Calculated properties

When ZrNi2P2 [I4/mmm] (-0.5% biaxial strain in the (100) plane) is calculated with r²SCAN, the DOS near EF (about ±0.2 eV) is 0.321 states/eV per atom, the elastic strain energy is 0.652 meV/atom and the avg. in-plane stress (+ = tension) is -1.783 GPa.
We ran HSE06 on Bi1 Ir1 Ti6 [#200] (+1.5% biaxial strain in the (001) plane, other dimensions held) and found that its DOS near EF (about ±0.2 eV) is 0.427 states/eV per atom, its elastic strain energy is 7.934 meV/atom and its avg. in-plane stress (+ = tension) is 4.947 GPa.
When Pd2 V1 W1 [#65] is calculated with TPSS, the DOS near EF (about ±0.2 eV) is 0.896 states/eV per atom and the avg. Fermi velocity vF is 3.563 10⁵ m/s.
When ZrTa3C4 [I4/mmm] is calculated with GAM, the DOS near EF (about ±0.2 eV) is 0.291 states/eV per atom.
We ran r²SCAN+rVV10 on Ti3Ir2Ga3 [P-62m] (on the lattice of Ti3Co2Ga3) and found that its DOS near EF (about ±0.2 eV) is 0.298 states/eV per atom.
When La1 Pt1 Rh1 [#74] is calculated with LDA, the DOS near EF (about ±0.2 eV) is 0.687 states/eV per atom.
When Ru2SiGe3 [P3m1] is calculated with optPBE-vdW, the DOS near EF (about ±0.2 eV) is 0.503 states/eV per atom.
We ran r²SCAN on Mo1 W5 [#12] and found that its DOS near EF (about ±0.2 eV) is 0.425 states/eV per atom.
We ran r²SCAN on L12 TiPt3 [Pm-3m] (on the lattice of HfPt3) and found that its DOS near EF (about ±0.2 eV) is 0.372 states/eV per atom and its avg. Fermi velocity vF is 2.665 10⁵ m/s.
When HfNb2Si2C5 [R3m] is calculated with LDA, the DOS near EF (about ±0.2 eV) is 0.378 states/eV per atom.
When Cd1 Mg1 Zn2 [#139] is calculated with WC, the DOS near EF (about ±0.2 eV) is 0.321 states/eV per atom.
When MoNbNi [Ima2] is calculated with LDA, the DOS near EF (about ±0.2 eV) is 0.986 states/eV per atom.
When Au1 Ni1 Sn4 [#123] is calculated with GGA-PBEsol, the DOS near EF (about ±0.2 eV) is 0.405 states/eV per atom, the G_VRH is 12.98 GPa, the aggregate Young's modulus Y (VRH) is 37.05 GPa, the elastic stiffness constant C11 is 108.3 GPa, the elastic stiffness constant C12 is 77.97 GPa and the elastic stiffness constant C13 is 67.95 GPa.
We ran PBEsol+SOC on Cu2 Sn1 Zr1 [#225] and found that its DOS near EF (about ±0.2 eV) is 0.426 states/eV per atom, its avg. Fermi velocity vF is 4.747 10⁵ m/s, its G_VRH is 31.63 GPa, its aggregate Young's modulus Y (VRH) is 87.80 GPa, its elastic stiffness constant C11 is 155.5 GPa and its elastic stiffness constant C12 is 118.1 GPa.
We ran WC on Al3 Co2 Ir1 [#65] and found that its DOS near EF (about ±0.2 eV) is 0.432 states/eV per atom.
We ran r²SCAN on Ge4 Mo1 W1 [#65] (at 9 GPa) and found that its DOS near EF (about ±0.2 eV) is 0.156 states/eV per atom.
When Hf2 N4 Nb1 Ti1 [#10] is calculated with TM, the DOS near EF (about ±0.2 eV) is 0.389 states/eV per atom.
When Pd2 Si1 [#189] is calculated with HSE06, the DOS near EF (about ±0.2 eV) is 0.159 states/eV per atom.
We ran LDA on B1 Ga2 In1 Sb4 [#160] and found that its DOS near EF (about ±0.2 eV) is 0.083 states/eV per atom.
We ran r²SCAN on Cr1 Ti4 [#87] (+3% biaxial strain in the (001) plane, other dimensions held) and found that its DOS near EF (about ±0.2 eV) is 1.270 states/eV per atom, its elastic strain energy is 22.33 meV/atom and its avg. in-plane stress (+ = tension) is 6.932 GPa.
When TaRh2Al3 [P4mm] is calculated with LDA (remark: doubtful: the average over energy may be far from the value at the Fermi level itself, and can even change the other way), the DOS near EF (about ±0.2 eV) is 0.495 states/eV per atom.
When Cu1 La1 Ni1 P2 [#119] is calculated with GGA-PBEsol, the DOS near EF (about ±0.2 eV) is 0.472 states/eV per atom, the G_VRH is 46.27 GPa, the aggregate Young's modulus Y (VRH) is 121.9 GPa, the elastic stiffness constant C11 is 237.8 GPa, the elastic stiffness constant C12 is 59.57 GPa and the elastic stiffness constant C13 is 91.65 GPa.
We ran HISS on La1 Pt2 Y1 [#38] and found that its DOS near EF (about ±0.2 eV) is 0.531 states/eV per atom, its avg. Fermi velocity vF is 5.572 10⁵ m/s, its G_VRH is 31.19 GPa, its aggregate Young's modulus Y (VRH) is 84.45 GPa, its Poisson's ratio from the Hill-averaged bulk and shear moduli is 0.354 and its aggregate compressional wave velocity VP is 3.578 km/s.
When TaNbW2 [Fm-3m] is calculated with HSE06, the DOS near EF (about ±0.2 eV) is 0.622 states/eV per atom and the avg. Fermi velocity vF is 7.930 10⁵ m/s.